Task: estimate the harmonic transition-state theory on RPBE//rev-vdW-DF2 result for H atom transfer from adsorbed CH$_{3}$NCH$_{2}$ to the Al-terminated NiAl(100) surface, leaving CH$_{3}$NCH*.
Answer: log10 k$_{fwd}$ (s⁻¹) at 200 °C 8.7, log10 k$_{fwd}$ (s⁻¹) at 300 °C 9.6, log10 k$_{fwd}$ (s⁻¹) at 400 °C 10.3, common logarithm of the rate constant of the back reaction in s⁻¹ per site, at 300 °C and unit coverages 6.3 and base-10 logarithm of the reactive sticking coefficient at 300 °C 0.0

Task: estimate the harmonic transition-state theory on RPBE//rev-vdW-DF2 result for the reaction Ru(CO)4* → Ru(CO)3* + CO* on Ru(0001) precovered with 7.9 NH per nm² (1.02 nm² cell) (remark: a ligand is bound by another atom than usual; the layer rearranges into a higher form than its reference, and a lower one may exist; may be too fast, as any rise to the separated fragments isn't counted).
Answer: log10 k$_{fwd}$ (s⁻¹) at 200 °C 13.0, log10 k$_{fwd}$ (s⁻¹) at 300 °C 13.1 and log10 k$_{fwd}$ (s⁻¹) at 400 °C 13.1

Q: What does harmonic transition-state theory on rev-vdW-DF2 give for the fragmentation Si$_{3}$H$_{8}$(a) → SiH$_{3}$SiH$_{2}$(a) + SiH$_{3}$(a) on (210)-oriented HfSi with silicon termination (axis convention b < c < a) (remark: this method missed its lab check on barriers; an adsorbate has partly split)?
A: The log10 k$_{fwd}$ (s⁻¹) at 200 °C is 11.8, the log10 k$_{fwd}$ (s⁻¹) at 300 °C is 11.9, the log10 k$_{fwd}$ (s⁻¹) at 400 °C is 12.0 and the common logarithm of the rate constant of the back reaction in s⁻¹ per site, at 300 °C and unit coverages is 7.6.

Q: What does harmonic transition-state theory on r²SCAN+rVV10//rev-vdW-DF2 give for SiH(CH$_{3}$)$_{3}$(ads) → SiH(CH$_{3}$)$_{2}$(ads) + CH$_{3}$(ads) on Si-covered Ir(111), initial Si coverage 7.8 atoms nm⁻² (1.03 nm² cell) (remark: the same calculation in rev-vdW-DF2 missed its lab check on clean surfaces' barriers; may be too fast, as any rise to the separated fragments isn't counted)?
A: The log10 k$_{fwd}$ (s⁻¹) at 200 °C is 0.8, the log10 k$_{fwd}$ (s⁻¹) at 300 °C is 2.7, the log10 k$_{fwd}$ (s⁻¹) at 400 °C is 4.1 and the base-10 logarithm of the reactive sticking coefficient at 300 °C is -9.2.

Q: What does harmonic transition-state theory on rev-vdW-DF2 give for the reaction Ru(Me-amd)* → Ru* + Me-amd* on Al/Ru-terminated RuAl(110) (Me-amd: N,N'-dimethylacetamidinate) (remark: this method missed its lab check on barriers)?
A: The log10 k$_{fwd}$ (s⁻¹) at 200 °C is 4.2, the log10 k$_{fwd}$ (s⁻¹) at 300 °C is 5.4, the log10 k$_{fwd}$ (s⁻¹) at 400 °C is 6.3 and the common logarithm of the rate constant of the back reaction in s⁻¹ per site, at 300 °C and unit coverages is 7.9.

Q: What does harmonic transition-state theory on optB88-vdW//rev-vdW-DF2 give for the reaction MoO2Cl2* + SiCl3* → MoO2Cl* + SiCl4* on Si-terminated Mo5Si3(110) (remark: the same calculation in rev-vdW-DF2 missed its lab check on barriers)?
A: The log10 of the forward rate coefficient in s⁻¹ per surface site at 200 °C, for unit coverages of the reactants is 2.3, the log10 of the forward rate coefficient in s⁻¹ per surface site at 300 °C, for unit coverages of the reactants is 4.3, the log10 of the forward rate coefficient in s⁻¹ per surface site at 400 °C, for unit coverages of the reactants is 5.6 and the common logarithm of the rate constant of the back reaction in s⁻¹ per site, at 300 °C and unit coverages is 9.5.

Task: estimate the harmonic transition-state theory on RPBE//rev-vdW-DF2 result for the reaction CoCp(CO)2* → CoCp(CO)* + CO* on Si-terminated CoSi2(111) precovered with 6.1 Co per nm² (1.49 nm² cell) (remark: an adsorbed state may be short-lived; it may split as it lands; may be too fast, as any rise to the separated fragments isn't counted).
Answer: log10 k$_{fwd}$ (s⁻¹) at 200 °C 12.1, log10 k$_{fwd}$ (s⁻¹) at 300 °C 12.3 and log10 k$_{fwd}$ (s⁻¹) at 400 °C 12.4

Q: What does harmonic transition-state theory on RPBE//rev-vdW-DF2 give for the reaction CpH* → (Cp)* + H* on Al/Cu-terminated θ-CuAl2(101) (remark: the reactant is unbound in this method, so this means little)?
A: The log10 k$_{fwd}$ (s⁻¹) at 200 °C is 12.2, the log10 k$_{fwd}$ (s⁻¹) at 300 °C is 12.6 and the log10 k$_{fwd}$ (s⁻¹) at 400 °C is 13.0.

Q: What does harmonic transition-state theory on rev-vdW-DF2 give for the NH$_{2}$–H bond-breaking step NH$_{3}$* → NH$_{2}$* + H* on Al-terminated D023-ZrAl$_{3}$(110) (remark: this method missed its lab check on barriers)?
A: The log10 k$_{fwd}$ (s⁻¹) at 200 °C is 3.7, the log10 k$_{fwd}$ (s⁻¹) at 300 °C is 5.2, the log10 k$_{fwd}$ (s⁻¹) at 400 °C is 6.3, the common logarithm of the rate constant of the back reaction in s⁻¹ per site, at 300 °C and unit coverages is -2.3 and the base-10 logarithm of the reactive sticking coefficient at 300 °C is -2.3.

Q: What does harmonic transition-state theory on rev-vdW-DF2 give for dissociation of adsorbed CH$_{3}$NH$_{2}$ into adsorbed CH$_{3}$ and NH$_{2}$ on the (110) surface of tetragonal MoSi$_{2}$, Mo/Si-terminated (remark: this method missed its lab check on barriers)?
A: The log10 k$_{fwd}$ (s⁻¹) at 200 °C is -9.9, the log10 k$_{fwd}$ (s⁻¹) at 300 °C is -5.9, the log10 k$_{fwd}$ (s⁻¹) at 400 °C is -3.0, the common logarithm of the rate constant of the back reaction in s⁻¹ per site, at 300 °C and unit coverages is -7.2 and the base-10 logarithm of the reactive sticking coefficient at 300 °C is -11.2.

Task: estimate the harmonic transition-state theory on rev-vdW-DF2 result for the reaction Rh(acac)(cod)* + O* → Rh(cyclo[CH2CH2CHCHCH2CHCHCH])(acac)* + OH* on Rh(111) precovered with 5.1 O per nm² (1.57 nm² cell, acac: acetylacetonate, cod: 1,5-cyclooctadiene) (remark: this method missed its lab check on clean surfaces' barriers; may be too fast, as any rise to the separated fragments isn't counted).
Answer: log10 of the forward rate coefficient in s⁻¹ per surface site at 200 °C, for unit coverages of the reactants 0.8, log10 of the forward rate coefficient in s⁻¹ per surface site at 300 °C, for unit coverages of the reactants 2.9 and log10 of the forward rate coefficient in s⁻¹ per surface site at 400 °C, for unit coverages of the reactants 4.4

Task: estimate the harmonic transition-state theory on r²SCAN+rVV10//rev-vdW-DF2 result for HCOOH* → CHOH* + O* on Mo(110) precovered with 2.7 CH$_{2}$CHCH$_{2}$/nm² (1.12 nm² cell) (remark: the same calculation in rev-vdW-DF2 missed its lab check on clean surfaces' barriers).
Answer: log10 k$_{fwd}$ (s⁻¹) at 200 °C 8.7, log10 k$_{fwd}$ (s⁻¹) at 300 °C 9.5 and log10 k$_{fwd}$ (s⁻¹) at 400 °C 10.0

Q: What does harmonic transition-state theory on r²SCAN+rVV10//rev-vdW-DF2 give for the reaction Hf(NH2)Cp2* → Hf(NH2)(Cp)* + (Cp)* on Hf/N-terminated HfN(100) (remark: the same calculation in rev-vdW-DF2 missed its lab check on barriers)?
A: The log10 k$_{fwd}$ (s⁻¹) at 200 °C is 11.4, the log10 k$_{fwd}$ (s⁻¹) at 300 °C is 11.7, the log10 k$_{fwd}$ (s⁻¹) at 400 °C is 11.8 and the common logarithm of the rate constant of the back reaction in s⁻¹ per site, at 300 °C and unit coverages is 7.0.

Task: estimate the harmonic transition-state theory on r²SCAN+rVV10//rev-vdW-DF2 result for the reaction Al(CH3CH(CH2)CH3)2(iPr-amd)* → Al(CH3CH(CH2)CH3)(iPr-amd)* + CH3CH(CH2)CH3* on Al-terminated Ni2Al3(10-11) (iPr-amd: N,N'-diisopropylacetamidinate) (remark: the same calculation in rev-vdW-DF2 missed its lab check on barriers).
Answer: log10 k$_{fwd}$ (s⁻¹) at 200 °C 5.6, log10 k$_{fwd}$ (s⁻¹) at 300 °C 6.9, log10 k$_{fwd}$ (s⁻¹) at 400 °C 7.8, common logarithm of the rate constant of the back reaction in s⁻¹ per site, at 300 °C and unit coverages -5.5 and base-10 logarithm of the reactive sticking coefficient at 300 °C -0.3

Q: What does harmonic transition-state theory on r²SCAN+rVV10//rev-vdW-DF2 give for the decomposition of Co(CO)$_{2}$* to Co(CO)* + CO* on AlCl-covered Al/Co-terminated CoAl(110) at 5.5 AlCl/nm² (0.91 nm² cell) (remark: the same calculation in rev-vdW-DF2 missed its lab check on clean surfaces' barriers; the layer rearranges into a higher form than its reference, and a lower one may exist; no saddle, as the path falls straight to the products; the slab's lower magnetic state isn't used)?
A: The log10 k$_{fwd}$ (s⁻¹) at 200 °C is 13.0, the log10 k$_{fwd}$ (s⁻¹) at 300 °C is 13.1 and the log10 k$_{fwd}$ (s⁻¹) at 400 °C is 13.0.

Task: estimate the harmonic transition-state theory on RPBE//rev-vdW-DF2 result for the step cyclo[CH(SiCl$_{2}$)CHCHCHCH]* → cyclo[CH(SiCl)CHCHCHCH]* + Cl* on silicon-terminated C49-TiSi$_{2}$(021) (axes a < c < b).
Answer: log10 k$_{fwd}$ (s⁻¹) at 200 °C 8.6, log10 k$_{fwd}$ (s⁻¹) at 300 °C 9.3, log10 k$_{fwd}$ (s⁻¹) at 400 °C 9.8 and common logarithm of the rate constant of the back reaction in s⁻¹ per site, at 300 °C and unit coverages 5.0

Task: estimate the harmonic transition-state theory on RPBE//rev-vdW-DF2 result for the elementary step SiH$_{3}$N(CH$_{3}$)$_{2}$* → SiH$_{2}$N(CH$_{3}$)$_{2}$* + H* on the Si termination of TaSi$_{2}$(10-12) at 7.9 nm⁻² Br precoverage (1.53 nm² cell) (remark: the surface itself rearranges; an adsorbed state may be short-lived; it may split as it lands; the layer has a lower arrangement that the search missed; the layer rearranges into a higher form than its reference, and a lower one may exist; may include a further rebuilding of the surface; may be too fast, as any rise to the separated fragments isn't counted; the reactant is unbound in this method, so this means little).
Answer: log10 k$_{fwd}$ (s⁻¹) at 200 °C -12.6, log10 k$_{fwd}$ (s⁻¹) at 300 °C -8.6 and log10 k$_{fwd}$ (s⁻¹) at 400 °C -5.7

Q: What does harmonic transition-state theory on r²SCAN+rVV10//rev-vdW-DF2 give for the reaction SiH$_{3}$CH$_{3}$* → SiH$_{2}$CH$_{3}$* + H* on Ru/Si-terminated CsCl-type RuSi(110) precovered with 13.4 O per nm² (0.97 nm² cell) (remark: the same calculation in rev-vdW-DF2 missed its lab check on clean surfaces' barriers; the surface itself rearranges; the layer rearranges into a lower form than its reference; it may split as it lands; the layer has a lower arrangement that the search missed; counts from the reactant's rearranged layer; the top may be too high, as its layer is in a higher form than the reactant's; may include a further rebuilding of the surface; the barrier may be too low, as DFT didn't follow the whole path)?
A: The log10 k$_{fwd}$ (s⁻¹) at 200 °C is -3.5, the log10 k$_{fwd}$ (s⁻¹) at 300 °C is -1.0 and the log10 k$_{fwd}$ (s⁻¹) at 400 °C is 0.7.

Q: What does harmonic transition-state theory on optB88-vdW//rev-vdW-DF2 give for the reaction Ni(Cp)* → Ni* + (Cp)* on Ni/Si-terminated NiSi(111) precovered with 10.4 O per nm² (1.16 nm² cell) (remark: the same calculation in rev-vdW-DF2 missed its lab check on clean surfaces' barriers; the surface itself rearranges; the layer rearranges into a lower form than its reference; an adsorbed state may be short-lived; the layer has a lower arrangement that the search missed; the saddle has no imaginary mode on a rigid slab; counts from the reactant's rearranged layer; the top may be too high, as its layer is in a higher form than the reactant's; the search may have missed a lower arrangement of the layer; may include a further rebuilding of the surface)?
A: The log10 k$_{fwd}$ (s⁻¹) at 200 °C is 12.4, the log10 k$_{fwd}$ (s⁻¹) at 300 °C is 12.4 and the log10 k$_{fwd}$ (s⁻¹) at 400 °C is 12.4.

Q: What does harmonic transition-state theory on rev-vdW-DF2 give for the reaction MoOBr* → MoBr* + O* on Mo/N-terminated β-Mo2N(001) (remark: this method missed its lab check on barriers)?
A: The log10 k$_{fwd}$ (s⁻¹) at 200 °C is -5.9, the log10 k$_{fwd}$ (s⁻¹) at 300 °C is -2.6, the log10 k$_{fwd}$ (s⁻¹) at 400 °C is -0.2 and the common logarithm of the rate constant of the back reaction in s⁻¹ per site, at 300 °C and unit coverages is 7.9.

Task: estimate the harmonic transition-state theory on RPBE//rev-vdW-DF2 result for the reaction CpH* → (Cp)* + H* on Ni-terminated δ-Ni2Si(100) (axes b < a < c) precovered with 15.3 Si per nm² (1.05 nm² cell).
Answer: log10 k$_{fwd}$ (s⁻¹) at 200 °C 3.9, log10 k$_{fwd}$ (s⁻¹) at 300 °C 5.7, log10 k$_{fwd}$ (s⁻¹) at 400 °C 7.0 and base-10 logarithm of the reactive sticking coefficient at 300 °C -10.3

Q: What does harmonic transition-state theory on RPBE//rev-vdW-DF2 give for the reaction Ni(tmeda)Cl2* + Zn* → Ni(tmeda)Cl* + ZnCl* on Ni(111) (tmeda: tetramethylethylenediamine) (remark: only an estimate, as no saddle converged)?
A: The log10 of the forward rate coefficient in s⁻¹ per surface site at 200 °C, for unit coverages of the reactants is 5.7, the log10 of the forward rate coefficient in s⁻¹ per surface site at 300 °C, for unit coverages of the reactants is 6.8, the log10 of the forward rate coefficient in s⁻¹ per surface site at 400 °C, for unit coverages of the reactants is 7.6 and the common logarithm of the rate constant of the back reaction in s⁻¹ per site, at 300 °C and unit coverages is -4.3.

Task: estimate the harmonic transition-state theory on rev-vdW-DF2 result for SiF(CH$_{3}$)$_{3}$(ads) → Si(CH$_{3}$)$_{3}$(ads) + F(ads) on the Pt(111) surface (remark: this method missed its lab check on barriers).
Answer: log10 k$_{fwd}$ (s⁻¹) at 200 °C -2.7, log10 k$_{fwd}$ (s⁻¹) at 300 °C -0.1, log10 k$_{fwd}$ (s⁻¹) at 400 °C 1.7, common logarithm of the rate constant of the back reaction in s⁻¹ per site, at 300 °C and unit coverages 9.8 and base-10 logarithm of the reactive sticking coefficient at 300 °C -11.5

Q: What does harmonic transition-state theory on RPBE//rev-vdW-DF2 give for the elementary step SiH$_{2}$I$_{2}$* → SiH$_{2}$I* + I* on the Si termination of NbSi$_{2}$(10-12) at 6.5 nm⁻² Br precoverage (1.53 nm² cell) (remark: the surface itself rearranges; the layer rearranges into a higher form than its reference, and a lower one may exist; the barrier may be too low, as DFT didn't follow the whole path; the reactant is unbound in this method, so this means little)?
A: The log10 k$_{fwd}$ (s⁻¹) at 200 °C is -14.6, the log10 k$_{fwd}$ (s⁻¹) at 300 °C is -10.0 and the log10 k$_{fwd}$ (s⁻¹) at 400 °C is -6.7.

Q: What does harmonic transition-state theory on rev-vdW-DF2 give for the reaction Ti(N(CH3)2)4* → Ti(CH3NCH2)(N(CH3)2)3* + H* on Si/Ti-terminated Ti5Si3(0001) (remark: this method missed its lab check on barriers; the program warned about an electronic state)?
A: The log10 k$_{fwd}$ (s⁻¹) at 200 °C is 7.8, the log10 k$_{fwd}$ (s⁻¹) at 300 °C is 8.5, the log10 k$_{fwd}$ (s⁻¹) at 400 °C is 9.0, the common logarithm of the rate constant of the back reaction in s⁻¹ per site, at 300 °C and unit coverages is -2.1 and the base-10 logarithm of the reactive sticking coefficient at 300 °C is 0.0.

Task: estimate the harmonic transition-state theory on optB88-vdW//rev-vdW-DF2 result for the reaction C2H2* → CHC* + H* on Al/Ir-terminated IrAl(110) precovered with 15.6 Al per nm² (1.02 nm² cell) (remark: the same calculation in rev-vdW-DF2 missed its lab check on clean surfaces' barriers).
Answer: log10 k$_{fwd}$ (s⁻¹) at 200 °C -4.3, log10 k$_{fwd}$ (s⁻¹) at 300 °C -1.2, log10 k$_{fwd}$ (s⁻¹) at 400 °C 0.9, common logarithm of the rate constant of the back reaction in s⁻¹ per site, at 300 °C and unit coverages 5.3 and base-10 logarithm of the reactive sticking coefficient at 300 °C -0.2